First-principles data

## TaMo (Cmmm, orthorhombic), +2.4% shear strain between [100] and [010]
PET-MAD-S 1.6 (machine-learned potential) results
energy relative to the unstrained structure: 1.491 meV per atom
τ: 1.239 GPa

## PtPdZn2 (Pmmm, orthorhombic), -2% biaxial strain in the (001) plane
GGA-PBEsol results
lattice parameter along the a axis: 2.788 Å
unit-cell parameter b: 3.352 Å
c-axis length: 5.810 Å
density: 13.22 g/cm3
average distance from each atom to its closest neighbor: 2.618 Å
smallest first-neighbour distance of platinum: 2.622 Å

## Ge5SiP6, nanosheet
GGA-PBE results
conduction-band effective mass: 0.27 m₀

## TiWRuCu (P4mm)
LDA (VWN) results
average DOS within approximately ±0.2 eV of the Fermi level: 0.726 states/eV per atom
mean Fermi velocity ⟨vF⟩: 3.227 10⁵ m/s